MACE-MPA-0 (machine-learned potential) predicts that CoMo₂S₄ (#12) (-2.25% (010) biaxial strain, out-of-plane dimension fixed) has an energy relative to the unstrained cell of 13.11 meV/atom and a mean in-plane stress, positive in tension of -6.498 GPa.
PBEsol gives Sn₃Ag₅Au₄ (#156) ((0001) plane strained biaxially by -1.2%) (remark: doubtful) an energy relative to the unstrained cell of 2.850 meV/atom.
r2SCAN+D3(BJ) gives In₂CS (#156) ((0001) plane strained biaxially by +2%) an energy relative to the unstrained cell of 9.081 meV/atom and a mean in-plane stress, positive in tension of 3.421 GPa.
MACE-MPA-0 (machine-learned potential) predicts that Sn₂CdPb₃Te₆ (#38) ((100) plane strained biaxially by -1%) has an energy relative to the unstrained cell of 2.022 meV/atom and a mean in-plane stress, positive in tension of -0.995 GPa.
PBEsol gives Al3PAsSb (Cm) (+3% biaxial strain in the (001) plane) an energy relative to the unstrained cell of 15.31 meV/atom and a mean in-plane stress, positive in tension of 3.347 GPa.
r2SCAN gives Ba2YNbO6 (Fm-3m) (+1.5% biaxial strain in the (001) plane) an energy relative to the unstrained cell of 6.223 meV/atom and a mean in-plane stress, positive in tension of 4.563 GPa.
rev-vdW-DF2 predicts that PbSb₂Te₄ (#166) ((0001) plane strained biaxially by +4.5%) has an energy relative to the unstrained cell of 24.30 meV/atom and a mean in-plane stress, positive in tension of 2.508 GPa.
PBE predicts that an atomically thin sheet of TiZrS₂Se₂ (uniaxial strain ε_yy = +1%, y in-plane and ⊥ shortest lattice vector) has an energy relative to the unstrained cell of 0.822 meV/atom and a uniaxial stress, positive in tension of 0.699 N/m.
SevenNet-0+D3(BJ) (machine-learned potential) predicts that In4S5Se (C2) (+2.4% biaxial strain in the (010) plane, other dimensions held) has an energy relative to the unstrained cell of 11.19 meV/atom and a mean in-plane stress, positive in tension of 3.099 GPa.
PBEsol gives CsKCl2 (R-3m) (+1% biaxial strain in the (0001) plane) an energy relative to the unstrained cell of 0.344 meV/atom and a mean in-plane stress, positive in tension of 0.200 GPa.
PET-OMat-S (machine-learned potential) gives Cu3Au-type PtNi₃ ((001) plane strained biaxially by +1.5%) an energy relative to the unstrained cell of 4.079 meV/atom and a mean in-plane stress, positive in tension of 3.479 GPa.
LDA predicts that CdSb (#61) ((001) plane strained biaxially by -1.5%) has an energy relative to the unstrained cell of 3.986 meV/atom and a mean in-plane stress, positive in tension of -1.462 GPa.
PET-OMat-S (machine-learned potential) gives TiZrLi₄Si₂O₁₀ (#99) ((001) plane strained biaxially by -2.4%) an energy relative to the unstrained cell of 7.619 meV/atom and a mean in-plane stress, positive in tension of -4.851 GPa.
PET-OMAD-S (machine-learned potential) gives BiCsF₄ (#166) ([0001]–[11̄00] shear strain: +1.5%) an energy relative to the unstrained cell of 0.248 meV/atom and a shear stress of 0.272 GPa.
PET-OMat-S (machine-learned potential) gives tetragonal TiBaO₃ (#99) ([110]–[001] shear strain: +3.6%) (remark: doubtful: the cells may differ in a second way, such as a distortion that only some of them made, so their differences needn't come from the stated change) an energy relative to the unstrained cell of 1.906 meV/atom and a shear stress of 2.639 GPa.
PET-OMAD-S (machine-learned potential) gives CrSi (P213) (+1% biaxial strain in the (001) plane) an energy relative to the unstrained cell of 2.484 meV/atom and a mean in-plane stress, positive in tension of 3.321 GPa.